Calculated properties

## low quartz (SiO2), V_Si-C_Si complex, in its lowest form at each charge
r2SCAN results
remark: depends on the cell's size; not checked against measurements
lowest principal value of the force dipole tensor at defect charge q = 0 (positive when it dilates the crystal): -28.8 eV
middle principal value of the elastic dipole tensor Pij at q = 0 (positive = expands the crystal): -5.9 eV
largest principal value of the elastic dipole tensor in charge state 0 (positive for lattice expansion): 13.8 eV

## amorphous InGaZnO_x (In/Ga/Zn molar ratio 2/1/1), O atom (bonded to 3 In; to 4 In without the defect; 3.22 Å from the defect) at an O vacancy holding two H (charge +2; as one H on metal and a hydroxyl; the missing O was bonded to 1 In, 2 Ga and 1 Zn; nearest metals Ga at 1.7 Å, Zn at 2.0 Å, In at 2.2 Å, Ga at 2.9 Å and In at 3.8 Å)
LAK on r2SCAN geometries results
remark: such values missed their lab check; a learned potential made the glass
¹⁷O quadrupolar coupling constant C_Q: 2.05 MHz

## TiN(001)–amorphous Al2O3–TiN(001) junction, added N atom (bonded to 3 Al at 1.81 to 1.90 Å and 1 Ti at 2.06 Å; 2.1 Å into the amorphous Al2O3 from the electrode's outer plane) at N on O's site (2.1 Å into the amorphous Al2O3 from the electrode's outer plane) in a stack
LAK ΔSCF on r2SCAN geometries results
remark: atoms' shifts narrowly missed their lab check; one small model of the interface; the stack has a lower, rebuilt form
N 1s CEBE (zero at EF, scale calibrated to one measured line): 396.41 eV
N 1s core-level shift relative to the mean binding energy inside the defect-free electrode: -0.65 eV

## reaction Mo(CH2CHCH2)Cp(CO)2* → Mo(CH2CHCH2)(CO)2* + (Cp)* on Mo(110) precovered with 1.1 (Cp) per nm², 1.75 nm² cell
optB88-vdW//rev-vdW-DF2 results
remark: the same calculation in rev-vdW-DF2 missed its lab check on clean surfaces' barriers; the saddle has no imaginary mode on a rigid slab; a lower path may have been missed; DFT didn't follow the whole path
apparent activation barrier, referenced to the gas-phase reactant: -2.95 eV

## solid CrF3 (R-3c), etch reaction CrF3(s) + 2 HNMe2(g) → CrF(NMe2)2(g) + 2 HF(g)
HSE06-D3(BJ)//r2SCAN+rVV10 results
remark: only r2SCAN+rVV10 has a lab check's verdict
overall reaction energy, normalized per atom removed: 4.21 eV

## (111)-oriented germanium in which every top surface atom carries one H atom, etch step (*Ge)GeH2(OH) + HF(g) → *GeH + GeH2F(OH)(g) (HF breaking the last Ge-Ge back bond), 1.25 nm² cell
HSE06-D3(BJ)//r2SCAN+rVV10 with a ωB97M-V cluster correction results
remark: r2SCAN+rVV10 missed its lab check on barriers
energy barrier from the adsorbed reactants to the transition state: 2.19 eV
TS energy relative to isolated reactants: 1.70 eV
activation energy of the reverse reaction starting from the adsorbed products: 2.00 eV

## amorphous ternary oxide containing indium and zinc in a mole ratio of 1 to 5, mean spectrum of 8 random O atoms, defect-free, quenched sample 2, 1 eV broadening, energy scale calibrated to ZnO's measured peak
r2SCAN with a full core hole results
remark: such values missed their lab check; a learned potential made the glass
X-ray absorption onset E_onset at the O K edge (0.25 Mb criterion): 531.77 eV
center of gravity of the O K-edge absorption from 528 to 548 eV: 538.57 eV
energy position of peak 1 of 2 in the O K-edge X-ray absorption near-edge structure: 534.5 eV
energy of the 2nd of 2 maxima in the oxygen K-edge X-ray absorption spectrum: 536.9 eV

## amorphous InGaZnO_x (In/Ga/Zn molar ratio 3/2/1), O atom (bonded to 1 In and 3 Ga; to 3 Ga without the defect; 2.56 Å from the defect) at interstitial H (charge -1; as a hydroxyl; nearest metals Ga at 2.5 Å, Ga at 2.6 Å, Ga at 2.6 Å, In at 2.8 Å and In at 2.8 Å)
HSE06 on r2SCAN geometries results
remark: such values missed their lab check; a learned potential made the glass; it may ionize in a larger cell; metals trap two of the electrons, and in HSE06 such forms are almost never as stable as charge +1; includes a lasting rearrangement of the glass
¹⁷O quadrupolar coupling constant C_Q: -3.39 MHz

## atomic H adsorbed on Si-terminated NbSi2(10-12) precovered with 11.7 O per nm², 1.53 nm² cell
rev-vdW-DF2 results
remark: this method missed its lab check on clean surfaces; the surface itself rearranges; the layer has a lower arrangement that the search missed; may include a further rebuilding of the surface
energy of formation from H2(g): -0.22 eV
change in E_ads with respect to the pristine surface (positive = less strongly bound): 0.23 eV

## intermetallic Al5W (P6322, no. 182), V_Al-O_i complex, vacancy on the 2b Al site, in a hole beside the vacant site
r2SCAN + defect scattering theory results
remark: not checked against measurements; only the initial slope, as a whole at.% may add far less
isotropic average of the dilute-limit defect resistivity per at.%: 27.8 μΩ cm per at.%
dρ_0,a/dc (c → 0): 26.0 μΩ cm per at.%
c-axis residual resistivity per atomic percent in the dilute limit: 31.4 μΩ cm per at.%

## amorphous ternary oxide containing gallium and zinc in a mole ratio of 2 to 1, Zn atom (with a share of the trapped electrons; neighbours O at 1.90, 2.01 and 2.46 Å; nearest metal Ga at 2.36 Å; 2.55 Å from the defect) at interstitial H (charge -1; as a hydroxyl; nearest metals Ga at 2.4 Å, Zn at 2.5 Å, Zn at 2.6 Å, Zn at 2.6 Å and Ga at 2.7 Å)
r2SCAN results
remark: not checked against measurements; a learned potential made the glass; metals trap two of the electrons; includes a lasting rearrangement of the glass; without the cell's charged background, about 0.2 eV higher per unit of positive charge; with the core hole its sign may differ
initial-state contribution to the Zn 1s binding energy shift from the average over Zn atoms in the defect-free film: 0.61 eV
defect-induced initial-state shift in the Zn 1s binding energy of the same atom: 0.66 eV

## CoSi (cobalt silicide) (P213, no. 198), oxygen atoms inserted at random interstitial positions, 3.1 per 100 lattice sites, begun with parallel moments
PBEsol results
smallest nearest-neighbour separation between oxygen atoms: 2.52 angstrom
minimum interatomic distance r_min for O-Co pairs: 1.83 angstrom
minimum interatomic distance r_min for O-Si pairs: 1.70 angstrom
smallest nearest-neighbour separation between cobalt atoms: 2.36 angstrom
minimum interatomic distance r_min for Co-Si pairs: 2.08 angstrom
smallest nearest-neighbour separation between silicon atoms: 2.41 angstrom

## bare AlN(10-10), band of the rock of CH3 bonded to N (the higher in wavenumber of 2 such; 4 modes per cell) at the reacting site after the step Hf(NMe2)4 → Hf(NMe2)3* + NMe2*, 0.9 nm² cell
PBEsol results
remark: not checked against measurements; the product may have lower forms; rough, from few k-points
IR band intensity per simulation cell (sum over both field directions parallel to the surface): 31 km/mol

## Be on W's site in amorphous Ta40W35Si25, mean over sites
r2SCAN results
remark: not checked against measurements; a learned potential made the glass; only 2 sites gave a value
E_sub with μ_Be and μ_W set to the bulk elements: 0.17 eV

## W(110) with no preadsorbed species, band of the C-H stretch of CH3 bonded to Si and W (mixed with the antisymmetric C-H stretch of CH3 bonded to N; the higher in wavenumber of 2 such; 2 modes per cell) at the reacting site after the step SiMe3(NMe2) → SiMe3* + NMe2*, 1.1 nm² cell
PBEsol results
remark: the product may have lower forms
mean bond distance of the stretching bonds: 1.103 angstrom

## bilayer of GaSe-type GaInS2 (S-In-Ga-S from the bottom) on PtSe2 sliding from AbC AbbA to AbC BccB stacking, sites lettered from the bottom, anions in capitals, strained to a common lattice
LDA results
remark: not checked against measurements
lattice parameter: 3.669 angstrom
shift in the vacuum electrostatic potential step, Δ(V_above − V_below): -106.6 mV
switchable P_2D (half the absolute change in vertical dipole per area): 0.472 pC/m
sliding energy barrier per cell from AbC AbbA stacking: 22.65 meV per unit cell
sliding barrier per area out of AbC AbbA stacking: 1.942 meV/Å²
E_barrier for interlayer sliding out of AbC BccB stacking: 15.77 meV per unit cell

## Ru(0001)-(2×2) with 0.25 ML of O in hcp sites, I atom (bonded to H, and to Ru of the surface) of intact adsorbed HI, coverage 0.99 per nm²
RPBE ΔSCF on r2SCAN+rVV10 geometries results
remark: not checked against measurements; at best metastable, as a reacted form is lower
I 3d5/2 BE shift (after adding the work function of the surface without adsorbates, reference: I attached to H in HI vapor): -1.80 eV

## an N dangling bond (backed by two Si) with S in place of the N near the interface of Si3N4 on Si(001), 0.4 Å into the amorphous Si3N4 from interface 1
HSE06 results
remark: one site in one model; one charge is only metastable; its depth differs with its charge; this method missed its lab check
defect level (+2/+1) above EV of silicon: -0.22 eV
defect level (+1/0) above EV of silicon: -1.69 eV

## amorphous ternary oxide containing gallium and zinc in a mole ratio of 1 to 2, O atom (neighbours Ga at 1.87 Å (which has 4 O), Ga at 1.88 Å (4 O), Ga at 1.91 Å (4 O)), defect-free, quenched sample 3, 1 eV broadening, energy scale calibrated to ZnO's measured peak
r2SCAN with half a core hole results
remark: such values missed their lab check; a learned potential made the glass
X-ray absorption onset E_onset at the O K edge (0.25 Mb criterion): 533.28 eV
center of gravity of the O K-edge absorption from 528 to 548 eV: 539.04 eV
energy position of peak 1 of 2 in the O K-edge X-ray absorption near-edge structure: 537.2 eV
energy of the 2nd of 2 maxima in the oxygen K-edge X-ray absorption spectrum: 545.9 eV

## one V atom on free-standing monolayer 1H-WSe2 with two neighbouring empty Se columns
HSE06+rVV10 on r2SCAN+rVV10 geometries results
remark: the same calculation in r2SCAN+rVV10 missed its lab check
adsorption energy at the most stable site, relative to the isolated atom (positive = bound): 3.89 eV
saddle-point energy for permeation relative to the free atom: -2.70 eV
energy relative to an adatom on the pristine sheet at its deepest site: -2.67 eV
transition-state energy of through-layer migration, adatom on the pristine layer as reference: -1.48 eV

## Be/Sn co-substituted wurtzite AlN with cation-site fractions of 25% Be and 25% Sn, stress-free, one quasi-random Al24Be12Sn12N48 cell, uniform polarization reversal through the layered hexagonal structure
r2SCAN results
remark: not checked against measurements
switching barrier Eb: 303.5 meV per formula unit
energy of the switched state relative to the initial state, with the dopant sites unchanged: 8.1 meV per formula unit
Ps along c (ΔP/2): 131.5 μC cm⁻²

## W-substituted rutile GeO2 (P42/mnm) ([W] = 2.2×10²¹ cm⁻³, 6.25% of Ge sites), periodic array of neutral dopants, at the undoped r2SCAN lattice, site symmetry mmm, no spin-orbit coupling
HSE06 on r2SCAN geometries results
remark: not checked against measurements
computed undoped host band gap: 3.719 eV

## OH-functionalized amorphous HfO2 (6.7 groups/nm²), reaction O-ZrCl3* + H2O → O-ZrCl2(OH)* + HCl (co-reactant's ligand exchange; following O-H* + ZrCl4 → O-ZrCl3* + HCl; the grafted Zr is bonded to one O and one OH of the surface), 1.19 nm² cell
r2SCAN+rVV10 results
remark: one patch of a glass that a learned potential made; the saddle may be that of another motion; so low a frequency is only rough
imaginary wavenumber of the transition state (lower limit): 189 1/cm

## bixbyite In2O3(111) fluorinated with 3.4 bridging F per nm², recoil ejection of F from the surface, kick 50° from the outward normal at a random open azimuth to the F atom, which has 2 F-In bonds to the surface and is outermost, 1.78 nm² cell at 0 K, one trajectory after a recoil of 9.617 eV
r2SCAN molecular dynamics results
peak pull-back force F_max(F): 2.26 eV/Å
height of the F atom above its initial position when the force peaks: 1.01 angstrom
zenith angle of the direction of travel as the ejected F clears the surface: 65 deg
lateral kinetic energy of the F atom as it clears the surface: 3.68 eV
E_kin of the slab at the instant the ejected F clears the surface: 0.69 eV
max. displacement in the slab as the F gets clear: 0.38 angstrom